Computed values

- SrSc₂O₄ [Cmcm, orthorhombic]: DFT (r2SCAN) root mean square displacement (RMSD) of O along the crystallographic a axis at 298 K 0.073 Å, rms displacement of O along the b axis at 298 K 0.074 Å, root-mean-square displacement of oxygen along the c axis at 298 K 0.073 Å
- zircon GdVO₄: DFT (r2SCAN) root-mean-square displacement of gadolinium along the c axis at 298 K 0.065 Å, square root of the mean-square displacement (MSD) of Gd along an axis normal to c at 298 K 0.073 Å, root-mean-square displacement of vanadium along the c axis at 298 K 0.060 Å, square root of the mean-square displacement (MSD) of V along an axis normal to c at 298 K 0.072 Å, root-mean-square displacement of oxygen along the c axis at 298 K 0.087 Å, square root of the mean-square displacement (MSD) of O along an axis normal to c at 298 K 0.103 Å
- Cs₃AlGe₂O₇ [C2/c, monoclinic]: DFT (r2SCAN) root mean square displacement (RMSD) of Ge along the crystallographic a axis at 298 K 0.100 Å, rms displacement of Ge along the b axis at 298 K 0.106 Å, root-mean-square displacement of germanium along the c axis at 298 K 0.095 Å, root mean square displacement (RMSD) of O along the crystallographic a axis at 298 K 0.133 Å, rms displacement of O along the b axis at 298 K 0.126 Å, root-mean-square displacement of oxygen along the c axis at 298 K 0.133 Å
- Ca₆MnN₅ [P6₃/mcm, hexagonal]: DFT (r2SCAN) root-mean-square displacement of calcium along the c axis at 298 K 0.087 Å, square root of the mean-square displacement (MSD) of Ca along an axis normal to c at 298 K 0.088 Å, root-mean-square displacement of manganese along the c axis at 298 K 0.076 Å, square root of the mean-square displacement (MSD) of Mn along an axis normal to c at 298 K 0.065 Å, root-mean-square displacement of nitrogen along the c axis at 298 K 0.106 Å, square root of the mean-square displacement (MSD) of N along an axis normal to c at 298 K 0.087 Å
- ThIr₃B₂ [P6/mmm, hexagonal]: DFT (r2SCAN) root-mean-square displacement of thorium along the c axis at 298 K 0.070 Å, square root of the mean-square displacement (MSD) of Th along an axis normal to c at 298 K 0.071 Å, root-mean-square displacement of iridium along the c axis at 298 K 0.099 Å, square root of the mean-square displacement (MSD) of Ir along an axis normal to c at 298 K 0.056 Å, root-mean-square displacement of boron along the c axis at 298 K 0.069 Å, square root of the mean-square displacement (MSD) of B along an axis normal to c at 298 K 0.091 Å
- δ-GeS₂ [I4₁/acd, tetragonal]: r2SCAN+rVV10 root-mean-square displacement of germanium along the c axis at 298 K 0.113 Å, square root of the mean-square displacement (MSD) of Ge along an axis normal to c at 298 K 0.109 Å, root-mean-square displacement of sulfur along the c axis at 298 K 0.135 Å, square root of the mean-square displacement (MSD) of S along an axis normal to c at 298 K 0.127 Å
- paradamite (Zn₂(AsO₄)(OH)): DFT (r2SCAN) root mean square displacement (RMSD) of As along the crystallographic a axis at 298 K 0.079 Å, rms displacement of As along the b axis at 298 K 0.072 Å, root-mean-square displacement of arsenic along the c axis at 298 K 0.075 Å, root mean square displacement (RMSD) of O along the crystallographic a axis at 298 K 0.103 Å, rms displacement of O along the b axis at 298 K 0.094 Å, root-mean-square displacement of oxygen along the c axis at 298 K 0.101 Å
- CsO₃ [P2₁/c, monoclinic]: DFT (r2SCAN) root mean square displacement (RMSD) of Cs along the crystallographic a axis at 298 K 0.175 Å, rms displacement of Cs along the b axis at 298 K 0.184 Å, root-mean-square displacement of cesium along the c axis at 298 K 0.180 Å, root mean square displacement (RMSD) of O along the crystallographic a axis at 298 K 0.234 Å, rms displacement of O along the b axis at 298 K 0.237 Å, root-mean-square displacement of oxygen along the c axis at 298 K 0.219 Å
- KHC₃O₂ [P2₁/c, monoclinic]: DFT (r2SCAN) root mean square displacement (RMSD) of C along the crystallographic a axis at 298 K 0.161 Å, rms displacement of C along the b axis at 298 K 0.132 Å, root-mean-square displacement of carbon along the c axis at 298 K 0.123 Å, root mean square displacement (RMSD) of O along the crystallographic a axis at 298 K 0.195 Å, rms displacement of O along the b axis at 298 K 0.155 Å, root-mean-square displacement of oxygen along the c axis at 298 K 0.135 Å
- NdTiO3 [Pnma]: r2SCAN+U root mean square displacement (RMSD) of O along the crystallographic a axis at 298 K 0.082 Å, rms displacement of O along the b axis at 298 K 0.081 Å, root-mean-square displacement of oxygen along the c axis at 298 K 0.080 Å
- CdZnS2 [Pna21]: DFT (r2SCAN) root mean square displacement (RMSD) of S along the crystallographic a axis at 298 K 0.103 Å, rms displacement of S along the b axis at 298 K 0.102 Å, root-mean-square displacement of sulfur along the c axis at 298 K 0.103 Å
- Li₂NiO₃ [C2/m, monoclinic]: r2SCAN+U root mean square displacement (RMSD) of Li along the crystallographic a axis at 298 K 0.108 Å, rms displacement of Li along the b axis at 298 K 0.103 Å, root-mean-square displacement of lithium along the c axis at 298 K 0.105 Å, root mean square displacement (RMSD) of Ni along the crystallographic a axis at 298 K 0.049 Å, rms displacement of Ni along the b axis at 298 K 0.049 Å, root-mean-square displacement of nickel along the c axis at 298 K 0.053 Å
- MgZn₃Te₄ [I-42m, tetragonal]: r2SCAN+rVV10 root-mean-square displacement of magnesium along the c axis at 298 K 0.130 Å, square root of the mean-square displacement (MSD) of Mg along an axis normal to c at 298 K 0.128 Å, root-mean-square displacement of zinc along the c axis at 298 K 0.127 Å, square root of the mean-square displacement (MSD) of Zn along an axis normal to c at 298 K 0.127 Å, root-mean-square displacement of tellurium along the c axis at 298 K 0.110 Å, square root of the mean-square displacement (MSD) of Te along an axis normal to c at 298 K 0.110 Å
- Ba(ClO₃)₂·H₂O [C2/c, monoclinic]: DFT (r2SCAN) root mean square displacement (RMSD) of Cl along the crystallographic a axis at 298 K 0.118 Å, rms displacement of Cl along the b axis at 298 K 0.123 Å, root-mean-square displacement of chlorine along the c axis at 298 K 0.118 Å, root mean square displacement (RMSD) of O along the crystallographic a axis at 298 K 0.176 Å, rms displacement of O along the b axis at 298 K 0.157 Å, root-mean-square displacement of oxygen along the c axis at 298 K 0.150 Å
- VSiO(PO₄)₂ [P4/ncc, tetragonal]: r2SCAN+U root-mean-square displacement of oxygen along the c axis at 298 K 0.109 Å, square root of the mean-square displacement (MSD) of O along an axis normal to c at 298 K 0.098 Å
- SrCaVF₆ [P-31c, trigonal]: r2SCAN+U root-mean-square displacement of strontium along the c axis at 298 K 0.091 Å, square root of the mean-square displacement (MSD) of Sr along an axis normal to c at 298 K 0.107 Å, root-mean-square displacement of calcium along the c axis at 298 K 0.134 Å, square root of the mean-square displacement (MSD) of Ca along an axis normal to c at 298 K 0.096 Å, root-mean-square displacement of vanadium along the c axis at 298 K 0.111 Å, square root of the mean-square displacement (MSD) of V along an axis normal to c at 298 K 0.088 Å